{"formula": "Ta3NbV2N6", "sg": "P-6", "xc": "DFT-PBE", "ΔE_mix vs. P-6 TaNbN2 and P-6 TaVN2 [meV/atom]": 1.081}